Ta-Cu-Al compound TaCu₂Al₃ [P4/mmm], in the TaCu₂Zn₃ lattice / WC / mean density of states in a window of roughly ±0.2 eV centred on EF: 0.351 states/eV per atom
potassium actinium lanthanum sulfide (K₂AcLaS₄) [P2/m] / r2SCAN (remark: without LO-TO splitting) / highest optical phonon frequency at Γ: 254 cm⁻¹
MgCd₂STe₂ [P3m1] / PBEsol / ρ: 4.907 g/cm³ / avg. NN distance rNN: 2.659 Å / unit-cell edge length a: 4.402 Å / lattice parameter c: 10.82 Å / avg. NN distance at the Mg site (4 neighbors): 2.643 Å
In₄NSb₃ [Pmm2] / PET-OMat-S (machine-learned potential) / atomic volume: 30.2 Å3/atom
MgLaY [I4mm] / r2SCAN (remark: doubtful: the average over energy may be far from the value at the Fermi level itself, and can even change the other way) / mean density of states in a window of roughly ±0.2 eV centred on EF: 1.233 states/eV per atom
Zr₄CN₃ [P-3m1] / HSE06 (remark: doubtful: it includes the strain energy of another functional's geometry) / E_form: -1.56 eV/atom
hafnium zirconium platinum sulfide (HfZrPtS₆) [P3m1] / rVV10 / min. optical phonon freq. at Γ (imag. as negative): 23.23 cm⁻¹
strontium iridium germanide (Sr₂IrGe) [R3m] / PBEsol / min. optical phonon freq. at Γ (imag. as negative): 76.44 cm⁻¹ / phonon-limited in-plane resistivity ρab at 300 K: 25.16 μΩ-cm / phonon-limited resistivity along the c axis at 300 K: 95.63 μΩ-cm / λ: 0.453 / electron MFP at 300 K: 5.688 nm
CdNiC₂O₆ [R-3], -2% equibiaxial strain in (0001) / sX-LDA / calculated VBM–CBM gap: 5.40 eV
cesium silver hydride (CsAgH₃) [I4/mmm] / HSE06 / calculated VBM–CBM gap: 2.97 eV
yttrium scandium indium selenide (Y₂ScIn₃Se₆) [C2/m] / r2SCAN (remark: doubtful) / effective mass of electrons: 0.82 mₑ
Sc₃Te₂S₂ [C2/m] / RPA@r²SCAN (remark: doubtful: it includes the strain energy of another functional's geometry) / E_form: -1.78 eV/atom